At the r2SCAN level, the (0001) face of barium copper tin sulfide (BaCu$_{2}$SnS$_{4}$) [P3$_{1}$21, #152] (terminated by half a plane of Ba over S) shows a half the trace of the surface stress tensor (tensile positive) of 0.5 N/m.

According to r2SCAN, the (1 0 0) face of Cs$_{3}$Sb$_{2}$(NO$_{3}$)$_{3}$F$_{6}$ [C2/c, #15] (terminated by O over O and CsNF) has a half the trace of the surface stress tensor (tensile positive) of 0.0 N/m.